[DFT-r2SCAN] amorphous Ga-Zn oxide (Ga:Zn = 1:2), Zn atom (bonded to 4 O; 3.86 Å from the defect) at an O vacancy holding one H (charge -1; as H on metal; the missing O was bonded to 2 Ga and 1 Zn; nearest metals Zn at 1.8 Å, Ga at 1.9 Å, Ga at 2.1 Å, Zn at 2.7 Å and Ga at 3.4 Å) (remark: such values missed their lab check; a learned potential made the glass; metals trap two of the electrons, and in HSE06 such forms are almost never as stable as charge +1): nuclear quadrupole coupling constant C_Q of ⁶⁷Zn = 18.2 MHz, EFG tensor asymmetry = 0.09
[rev-vdW-DF2] CNH* → CN* + H* on D0₂₃-ZrAl3(110), Al-terminated: transition-state N–H bond length for the bond being broken = 1.65 angstrom, modulus of the imaginary harmonic frequency of the transition structure on a rigid slab = 965 cm-1, Q_ads^TS (Bader, net) = -2.49 e, ZPE correction to the forward barrier = -0.21 eV
[PBEsol ΔSCF on HSE06 geometries] SiO2 on (11-20)-oriented SiC (4H polytype), O atom (bonded to 2 Si at 1.63 to 1.64 Å with an angle of 129°; 2.7 Å from the defect's centre; 0.5 Å into the amorphous SiO2 from the interface) at N on C's site with added H (charge 0; 2.1 Å into the 4H-SiC from the interface) in a stack (remark: atoms' shifts narrowly missed their lab check; one small model of the interface): O 1s XPS peak shift toward higher binding energy from the average position inside the amorphous SiO2 before the defect is introduced = -0.60 eV, O 1s core-level shift in the initial-state approximation, relative to the average for atoms inside the amorphous SiO2 in the absence of the defect = 0.15 eV, final-state term in ΔE_B(O 1s), taking the interior mean of the defect-free amorphous SiO2 as zero = -0.75 eV
[PW6B95-D3(BJ)//ωB97X-D3(BJ)] an intermediate of the gas-phase ligand exchange Ti(N(CH3)2)3Cp + AlH3 → TiH(N(CH3)2)3 + AlH2Cp, singlet, with both the old and the new bonds (remark: not checked against measurements): H(298 K) − ΣH(free reactants, 298 K) = -24.7 kJ/mol
[rev-vdW-DF2] NH2/NH-terminated β-Si3N4(0001) (6.0 NH2 nm⁻², 6.0 NH nm⁻²), band of the bend of NH bonded to two Si (one mode per cell) at the reacting site after the step N-H* + N-HfCl3* → (N)2HfCl2* + HCl (earlier: HfCl4 binds at N-H and loses Cl as HCl), computational cell 1.5 nm² in area (remark: not checked against measurements; the product may have lower forms): infrared band strength per cell for out-of-plane polarisation = 5.1 km/mol
[HSE06-D3//r²SCAN+rVV10] SiH3(NiPr2) adsorbed on bare monoclinic HfO2(001), coverage 0.95 per nm², reacted: split into SiC6H16N (on Hf and O) and H (on Hf), 1 Si-H bond opened (remark: not checked against measurements; the surface is metastable, as it has a lower form; other products may be lower): reaction energy for chemisorption from the gas, with reaction at the surface (negative = exothermic) = -2.92 eV
[harmonic transition-state theory on r²SCAN+rVV10//rev-vdW-DF2] elementary step SiHI3* → SiHI2* + I* on the Si-terminated (210) surface of HfSi (cell with b < c < a) (remark: the same calculation in rev-vdW-DF2 missed its lab check on barriers; an adsorbate has partly split; it probably has a faster way to split; further bonds break past the saddle): log10 k_fwd (s⁻¹) at 200 °C = 11.8, log10 k_fwd (s⁻¹) at 300 °C = 11.9, log10 k_fwd (s⁻¹) at 400 °C = 12.0, log10(k_rev/s⁻¹) at 300 °C, per site at unit coverages = 3.9
[RPBE on r²SCAN geometries] interstitial Ag in amorphous Ni50Zr50, atom relaxed after insertion at the largest voids, unweighted mean over sites (remark: the same calculation in r2SCAN missed its lab check; a learned potential made the glass; single hops understate the barrier to diffusion): activation energy of the lowest-barrier elementary jump = 1.20 eV
[PBEsol on r²SCAN geometries] ScAl (space group Pm-3m, #221), Pt diffusing by the vacancy mechanism, on the Sc sublattice, in a pair with one Sc vacancy (remark: not checked against measurements; the whole cell distorts, so it may depend on the cell's size; an upper bound; activation energies built on it missed their lab check): E_m (3D) = 1.11 eV, energy of the highest solute–vacancy exchange transition state above the lowest-energy solute–vacancy pair = 1.02 eV
[HISS] V_O near the orthorhombic Hf0.5Zr0.5O2(100)/amorphous Al2O3 interface, 2.1 Å into the orthorhombic Hf0.5Zr0.5O2 from interface 1, total charge +1, reaction: H in the O vacancy → the vacancy + H on a nearby anion (remark: one path at one site in one model; not checked against measurements): forward activation energy = 3.11 eV
[PBE0-D3(BJ)//ωB97X-D3(BJ)] gas-phase ion-pair formation e⁻ + MgCp2(OH2) → MgCp2⁻ + H2O⁺ + e⁻ (remark: not checked against measurements): 0 K thermochemical limit for the reaction = 12.87 eV
[r²SCAN+rVV10//rev-vdW-DF2] the reaction CH3N(CH2)CHCH(O)N(CH3)CH3* → CH3N(CH)CHCH(O)N(CH3)CH3* + H* on Co(0001) (remark: not checked against measurements): ΔE_rxn (species adsorbed separately) = -0.25 eV
[LAK on r²SCAN geometries] amorphous Ga2O3, Ga atom (bonded to 4 O; 3.48 Å from the defect) at an O vacancy (charge +2; the missing O was bonded to 3 Ga; nearest metals Ga at 1.9 Å, Ga at 2.1 Å, Ga at 2.4 Å, Ga at 3.5 Å and Ga at 3.5 Å) (remark: such values missed their lab check; a learned potential made the glass): ⁷¹Ga quadrupolar coupling constant C_Q = -13.2 MHz
[r²SCAN+rVV10] SnSSe (S-Sn-Se from the bottom) on ZrSe2 bilayer sliding from AbC AcB to AbC BaC stacking, stacking listed bottom to top, anions in uppercase, layers strained to a common in-plane lattice constant (remark: not checked against measurements): cell parameter a = 3.763 angstrom, isotropic in-plane strain imposed on the ZrSe2 layer = -0.76 %, biaxial lattice strain of the SnSSe layer (S-Sn-Se upward from the bottom) = 0.70 %, magnitude of the vacuum-level difference across a freestanding SnSSe layer on this lattice = 0.301 V, Δ(V_vac,top − V_vac,bottom) = -112.2 mV, switchable vertical polarization in 2D (half the absolute difference in areal dipole density between the two states) = 0.497 pC/m
[ωB97M-V/C-PCM//B3LYP-D4] Si nitride Si-N bond cleavage by H2PO4⁻ (Si(NHSiH3)(NH2)2-NH2 cluster, aqueous phase), associative pathway, 3 additional explicit waters, etchant concentration 1 mol/L (remark: this method missed its lab check; the change with temperature is unreliable; ωB97M-V's Si-N barriers are far below those from measured etch rates): log10 k (Eyring, per bond, k in s⁻¹, 80 °C, 1 M etchant) = 5.3, log10 k (Eyring, per bond, k in s⁻¹, 160 °C, 1 M etchant) = 4.8
[B3LYP-D4/C-PCM] fifth intermediate in the aqueous cleavage of the Si-N bond of SiF3-NHSiF3 (a cluster model of silicon nitride) by HF2⁻, 3 further explicit waters, etchant at 1 mol/L, associative path; at this point: adduct: Si–N(leaving group) distance = 2.039 angstrom, d(Si–O) of the new bond = 1.774 angstrom, entering group–reaction centre–leaving group bond angle = 88 degrees
[rev-vdW-DF2] SiH2I2 on Si-terminated C54 TiSi2(111) with preadsorbed CH3CH(CH3)O (4.4 nm⁻²), slab area 1.36 × 10⁻¹⁴ cm² per cell (remark: this method missed its lab check on clean surfaces; the surface itself rearranges; the layer rearranges into a lower form than its reference; an adsorbed state may be short-lived; a pose with a barely broken bond is lower; it may split as it lands; the search may have missed a lower arrangement of the layer; it binds differently on the clean surface): ΔE_ads relative to the clean surface (positive = weaker adsorption) = 0.18 eV
[PBEsol ΔSCF on r²SCAN+rVV10 geometries] α-cristobalite SiO2(101) with 4.9 single silanols per nm², C atom (in a molecule with no bond to the surface; bonded to 3 H and C; one of 6 alike) of intact adsorbed W(NtBu)2(NMe2)2, coverage 0.61 per nm² (remark: not checked against measurements): core-level C 1s binding-energy shift (relative to C bonded to 3 H and C in gaseous W(NtBu)2(NMe2)2) = 0.24 eV
[r²SCAN on HSE06 geometries] ordered Hf0.5Zr0.5O2 (space group Pc, #7), defect pair of N substituting for O and Ti substituting for Hf, polar orthorhombic phase, Hf and Zr in alternate (001) planes, charge 0, spin 1/2, on the O site with 2 Hf and 1 Zr at a mean 2.11 Å, about C1 symmetry, nucleus: Zr with 6 O at 2.02 to 2.27 Å and 1 N at 2.29 Å, 2.29 Å from the atom with the most spin (remark: hardly checked against measurements for such a metal; this charge is never the stable one; the isotropic part lacks core polarization; in a test radical the isotropic part was over 25% off the all-electron value): ⁹¹Zr anisotropic hyperfine coupling constant b (A∥ = a + 2b) = -0.58 MHz
[RPBE//rev-vdW-DF2] the reaction MoBr2* + H* → MoBr* + HBr* on Si-terminated hexagonal MoSi2(10-11) (remark: this method puts whole depositions too far uphill): ΔE_rxn (species adsorbed separately) = 0.98 eV
[rev-vdW-DF2] OOH adsorbed on the MeCp-precovered Rh(111) surface (1.9 MeCp/nm²), slab area 1.57 × 10⁻¹⁴ cm² per cell (remark: an adsorbed state may be short-lived): Bader net charge Q_ads = -0.60 e, adsorbate-induced work function change = 0.23 eV, ω_max of the adsorbate (harmonic) = 3292 cm-1
[RPBE//rev-vdW-DF2] the reaction SiHI2* → SiI2* + H* on Ru/Si-terminated CsCl-type RuSi(110) precovered with 14.4 F per nm², 0.97 nm² cell (remark: the layer has a lower arrangement that the search missed; the surface itself rearranges; the layer rearranges into a lower form than its reference; the search may have missed a lower arrangement of the layer; may include a further rebuilding of the surface; the layer is metastable; only an estimate, as no saddle converged): E_TS(covered) − E_TS(clean), both relative to the gas phase = 2.64 eV
[r²SCAN-D4//ωB97X-D3(BJ)] insertion reaction AlH(CH3)2 + GeH2 → Al(GeH3)(CH3)2 in the gas phase: reaction enthalpy ΔH_r (298 K) = -205.5 kJ/mol
[optB88-vdW//rev-vdW-DF2] reaction Ru(C6H6)(chd)(g) + 6 NH3(g) → Ru(s) + C6H6(g) + 6 HCN(g) + 10 H2(g), chd: 1,3-cyclohexadiene (remark: this method missed its lab check, putting depositions too far uphill): electronic energy of reaction = 11.13 eV, Gibbs free energy change at 200 °C for gaseous reactants and products each at 1 bar = 2.32 eV, Gibbs free energy change at 300 °C for gaseous reactants and products each at 1 bar = 0.96 eV, Gibbs free energy change at 400 °C for gaseous reactants and products each at 1 bar = -0.42 eV
[RPBE ΔSCF on r²SCAN+rVV10 geometries] bare Pd(111), C atom (in CH3Ga; bonded to 3 H and Ga) of reacted GaMe3 (split into CH3Ga (on Pd) and 2 × CH3 (on Pd)), coverage 0.95 per nm² (remark: its lab check passed, but had no case like this; other products may be lower): C 1s core-level binding energy (CLBE, Fermi-level reference, aligned to one measured peak) = 283.66 eV
[PBEsol ΔSCF on r²SCAN geometries] cadmium telluride, defect pair of Na substituting for Cd and a vacant Te site, charge -1, atom: Na with 3 Te at 3.04 to 3.07 Å and 2 Cd at 3.53 Å, part of the defect (remark: such values missed their lab check, which had only other elements): Na 1s BE shift referenced to the sodium-on-cadmium defect with charge -1 = 0.88 eV
[HSE06 on r²SCAN+rVV10 geometries] polar orthorhombic (Pca21) Hf0.5Zr0.5O2 with Sr on 3.12% of the cation sites and compensating vacancies on 1.56% of the O sites, clamped to the polar phase's (111) plane at +2% biaxial strain, in its own lowest orientation, one quasi-random Zr16Hf15SrO63 cell (remark: not checked against measurements): shift of the highest occupied level from its position in the polar Pca2_1 film, using anion alignment = 0.00 eV, ΔE_CBM vs polar Pca21 film (anion alignment) = 0.00 eV
[DFT-r2SCAN] amorphous In-Zn oxide (In:Zn = 2:1), O atom (bonded to 4 In; 3.21 Å from the defect) at an O vacancy holding one H (charge -1; as H on metal; the missing O was bonded to 3 In; nearest metals In at 1.8 Å, In at 2.0 Å, In at 3.0 Å, In at 3.5 Å and Zn at 3.5 Å) (remark: not checked against measurements; a learned potential made the glass; it may ionize in a larger cell; metals trap two of the electrons, and in HSE06 such forms are almost never as stable as charge +1; includes a lasting rearrangement of the glass; without the cell's charged background, about 0.2 eV higher per unit of positive charge; with the core hole its sign may differ): O 1s binding energy shift in the initial-state approximation, relative to the O mean in the pristine film = -0.07 eV, initial-state ΔBE(O 1s) vs. the same atom without the defect = -0.27 eV
[r²SCAN on r²SCAN+rVV10 geometries] aluminum substituted on the hafnium site at the 180° domain wall on (010) in ferroelectric Pca2_1 Hf0.5Zr0.5O2, tetragonal-preserving, in-register wall, planar cation ordering alternating along c, -1% biaxial strain normal to the polar direction, q=-1, defect at (0, 0, 0) in non-polar parent coordinates, wall area per defect 53 Å² (remark: not checked against measurements; the wall slides freely from some places; the wall is held partway through a step, so it depends on the defects' spacing; uncorrected for its images' field, which can attract the wall): defect-to-DW binding energy (positive means attraction) = 0.352 eV
[RPBE] cobalt aluminide (space group Pm-3m, #221), pure shear stress on the (123) plane in the [11-1] direction: true (Cauchy) shear stress when sheared by 21% = 15.0 GPa, true (Cauchy) shear stress when sheared by 24.5% = 15.3 GPa, true (Cauchy) shear stress when sheared by 28% = 15.2 GPa, true (Cauchy) shear stress when sheared by 31.5% = 14.3 GPa
[DFT-r2SCAN] silicon carbide (space group P63mc, #186), interstitial B at the threading edge (a-type) dislocation, 4H crystal, dislocation running along [0001], b = 1/3⟨11-20⟩, plane of glide (1-100), energetically preferred core of those found, line coverage of one defect per 10.1 Å: nearest-neighbor distance of B at the dislocation core, charge state 0 = 1.55 angstrom, Löwdin Q(B), core site, charge state 0 = -0.07 e, Hirshfeld moment on the B atom at the dislocation core (q = 0) = 0.01 μB, distance of the lowest-energy site from the dislocation core centre, charge state 0 = 0.3 angstrom, excess Voronoi cell volume in the defect-free core at its preferred segregation site (charge state 0) = 21.8 %
[DFT-r2SCAN] inverse spinel zinc orthostannate (space group P4122, #91), Sr substituting for Zn, substitutional on Wyckoff letter c (multiplicity 4), oxygen coordination number 4, mean neighbour distance 1.99 Å: nearest-neighbour Sr–O distance, charge state +1 = 2.25 angstrom, Sr dopant offset from the lattice site at q = +1 = 0.07 angstrom, nearest-neighbour Sr–O distance, charge state 0 = 2.26 angstrom, Sr dopant offset from the lattice site at q = 0 = 0.03 angstrom